DFT results

crystal  space group  case  method  remark  result
nickel germanide  P63/mmc  -  LDA  doubtful: it includes the strain energy of another functional's geometry  energy relative to the P213 structure -126.8 meV/atom
YLuIn2O6  P-3m1  -  HSE06  -  volume 14.0 Å³/atom
B6PBi3Sb2  P3m1  -  vdW-DF2  -  volume 19.9 Å³/atom
Pb2Ge3C  P3m1  -  r2SCAN+SOC  -  formation energy 0.58 eV/atom
RbAlS2  P42/m  -  HSE06+BSE  -  reflectance at 589 nm 9.170 %; refractive index at 589 nm 1.869
IrAlCoCu  P3m1  -  r2SCAN  -  formation energy -0.07 eV/atom
yttrium zirconium sulfide Y2Zr2S7  C2/m  -  PBEsol  -  computed band gap 1.43 eV
InSiTe3  P-31m  +0.5% biaxial strain in the (0001) plane  r2SCAN+D3(BJ)  -  computed smallest direct gap 0.958 eV
RbYBiH  R3m  on the lattice of RbInBiH  TASK  -  electron effective mass 2.01 m_e
Fe2Pt2Ni5 intermetallic  C2/m  -  MACE-MPA-0 (machine-learned potential)  -  bulk modulus 199 GPa
PdAs2O6  P-31m  -1% biaxial strain in the (10-10) plane  PET-MAD-S 1.6 (machine-learned potential)  -  volume 10.4 Å³/atom
SnSi3O6  R-3  -  r2SCAN+rVV10  -  hole mass (harmonic mean over directions) 0.452 m_e; energy relative to the R3 order with 46% unlike pairs 26.17 meV/atom
C3H5NS2  P-1  at 6 GPa  rev-vdW-DF2  -  computed band gap 2.28 eV
indium gallium aluminum arsenide InGa4AlAs6  Pmm2  -  PBEsol  -  volume 23.6 Å³/atom
lithium rhodium oxide Li3RhO4  I4/mmm  -  MACE-MPA-0 (machine-learned potential)  -  formation energy -1.26 eV/atom
cadmium hydride CdH2  Pbcn  -  vdW-DF-C09  -  volume 11.3 Å³/atom